r2SCAN+SOC predicts that calcium iridium oxide (CaIrO3) in P6322, No. 182 (+1.5% (0001) biaxial strain) has a DOS near E_F (about ±0.2 eV) of 0.347 states/eV per atom and an average in-plane stress (tensile positive) of 2.600 GPa.
r2SCAN+SOC predicts that manganese silicide (MnSi) in Pm-3m, No. 221 has a DOS near E_F (about ±0.2 eV) of 0.939 states/eV per atom.
BLYP predicts that the Hf-Ru-Rh compound Hf6RuRh in I4/mmm, No. 139 has a DOS near E_F (about ±0.2 eV) of 1.136 states/eV per atom.
DFT-PBEsol gives the Pd-Cu-Sn compound PdCu2Sn4 in R-3m, No. 166 a DOS near E_F (about ±0.2 eV) of 0.367 states/eV per atom.
r2SCAN+SOC predicts that titanium sulfide (Ti2S) in P63/mmc, No. 194 has a DOS near E_F (about ±0.2 eV) of 0.692 states/eV per atom.
DFT-PBEsol predicts that calcium nickel arsenide (Ca2Ni3As) in R-3m, No. 166 (shear strain of +2.4% between the [0001] and [11-20] directions) has a DOS near E_F (about ±0.2 eV) of 0.551 states/eV per atom, a strain energy of 1.000 meV/atom and a shear stress of 0.851 GPa.
DFT-r2SCAN gives the Mn-Pt-In compound Mn2PtIn3 in P4/mmm, No. 123 a DOS near E_F (about ±0.2 eV) of 0.519 states/eV per atom, a spin polarization P close to the Fermi level of -38.22 % and a largest local spin magnetic moment μ_spin of 3.746 μB.
HISS+SOC predicts that Rh3NiAl4 in P4/mmm has a DOS near E_F (about ±0.2 eV) of 0.187 states/eV per atom.
HSE03 gives Co2Ag3Ru3 in Amm2 a DOS near E_F (about ±0.2 eV) of 0.455 states/eV per atom, a spin polarization P close to the Fermi level of -21.59 % and a largest local spin magnetic moment μ_spin of 2.184 μB.
DFT-PBEsol gives aluminum antimonide (AlSb) in R-3m, No. 166 a DOS near E_F (about ±0.2 eV) of 0.527 states/eV per atom and an average v_F of 13.37 10⁵ m/s.
DFT-r2SCAN gives the Ti-Co-Cu compound Ti3Co2Cu3 in P-62m, No. 189 a DOS near E_F (about ±0.2 eV) of 0.569 states/eV per atom.
SCAN gives the Hf-Mn-Ni compound Hf2MnNi2 in Immm, No. 71 a DOS near E_F (about ±0.2 eV) of 0.907 states/eV per atom, a spin polarization P close to the Fermi level of -9.12 % and a largest local spin magnetic moment μ_spin of 3.560 μB.
optB88-vdW predicts that TaAgCu in P4/nmm (-1.5% uniaxial strain along [100], other dimensions held) has a DOS near E_F (about ±0.2 eV) of 0.393 states/eV per atom, a strain energy of 2.895 meV/atom and a uniaxial stress (tension positive) of -4.071 GPa.
DFT-HSE06 predicts that TaCu in P21/m (on the lattice of TaRh) has a DOS near E_F (about ±0.2 eV) of 0.632 states/eV per atom and an average v_F of 4.402 10⁵ m/s.
DFT-HSE06 gives the Ag-Cu-Au compound Ag2CuAu2 in I4mm, No. 107 (remark: doubtful) a DOS near E_F (about ±0.2 eV) of 0.201 states/eV per atom.
HSEsol gives the Ag-Cu compound AgCu7 in Fm-3m, No. 225 a DOS near E_F (about ±0.2 eV) of 0.234 states/eV per atom.
mBEEF predicts that the Pd-Pt-Ga compound Pd2PtGa2 in C2, No. 5 has a DOS near E_F (about ±0.2 eV) of 0.193 states/eV per atom.
vdW-DF-cx gives Sr5LaN4 in C2/m (+1% biaxial strain in the (100) plane, other dimensions held) (remark: doubtful: the average over energy may be far from the value at the Fermi level itself, and can even change the other way) a DOS near E_F (about ±0.2 eV) of 0.288 states/eV per atom.
optB88-vdW gives the Sr-Ni-Ga compound SrNi2Ga2 in I4/mmm, No. 139 a DOS near E_F (about ±0.2 eV) of 0.706 states/eV per atom.
HSE03+SOC predicts that the Zr-W-Zn compound Zr5WZn2 in I4/mmm, No. 139 (-1% (110) biaxial strain) has a DOS near E_F (about ±0.2 eV) of 0.967 states/eV per atom.
r2SCAN-L predicts that silver indium selenide (Ag3InSe2) in R32, No. 155 has a DOS near E_F (about ±0.2 eV) of 0.088 states/eV per atom.
DFT (LDA) predicts that Mn2NiPd in P4/nmm (remark: not the ground state; doubtful: it relaxed to a cell whose proportions differ from the given one's by over 8%) has a DOS near E_F (about ±0.2 eV) of 1.467 states/eV per atom, a spin polarization P close to the Fermi level of 16.37 %, a largest local spin magnetic moment μ_spin of 0.914 μB, a magnetocrystalline anisotropy energy (MAE, easy axis positive) of 0.014 meV/atom, a K_u of 0.200 MJ/m³ and a M_orb for the most magnetic atomic species of 0.008 μB.
DFT-PBEsol gives scandium iron carbide (Sc2FeC2) in C2/m, No. 12 a DOS near E_F (about ±0.2 eV) of 0.583 states/eV per atom, a spin polarization P close to the Fermi level of 15.09 % and a largest local spin magnetic moment μ_spin of 0.543 μB.
LDA (VWN) predicts that B2 RuTa in Pm-3m, No. 221 (external pressure of 4.5 GPa) has a DOS near E_F (about ±0.2 eV) of 1.541 states/eV per atom and an average v_F of 3.486 10⁵ m/s.